First-principles data

Compound & Symmetry & Case & Theory & Remark & Result \\
\hline
tetragonal AuLa2Ge & P4/mmm & neutral Au interstitial (Au_i), 32-atom supercell, elemental reference states & optPBE-vdW & doubtful: it includes the strain energy of another functional's geometry & defect formation energy 1.1 eV \\
beta-WP2 & - & Mn on the W site (Mn_W), 1 out of 12 & r²SCAN & - & density of states within about 0.4 eV of the Fermi level 0.181 states/eV per atom; spin polarisation near the Fermi level 1.94 %; net spin moment of the cell 1.268 μB; largest spin moment on one atom 1.747 μB \\
rhombohedral WS2 & - & freestanding sheet, 4-layer-thick film & r2SCAN+D3(BJ) & - & mean distance to the nearest neighbour 2.406 Å; height between the outermost atoms 21.76 Å; mean spacing of the layers 6.212 Å \\
InNbO4 & P2/c & Ge substituting for Nb, 1 in 4 & r²SCAN & - & lattice constant a 4.812 Å; lattice constant b 5.754 Å; lattice constant c 5.142 Å; mean distance from the doped site to its 6 nearest neighbours 1.908 Å; change in volume per atom -1.942 % \\
orthorhombic CuLaCaSe2Te & Cmcm & Mg on the Cu site (Mg_Cu), 1 out of 6 & PET-OMAD-S (machine-learned potential) & - & substitution energy -0.6 eV \\
Ag5Cu2 & R-3m & Zn substituting for Ag (site 1 of 3), 1 in 20 & r2SCAN+D3(BJ) & doubtful & density of states within about 0.4 eV of the Fermi level 0.237 states/eV per atom \\
tetragonal In5PdCa & P4/mmm & neutral Pd monovacancy (V_Pd), 28-atom supercell, elemental reference states & GGA-PBEsol & - & defect formation energy 1.8 eV \\
Sr2NiH5 & I4mm & - & PBEsol+DMFT & - & largest lasting moment of a d shell in the paramagnet 0.189 μB; largest instantaneous moment of a d shell 0.946 μB \\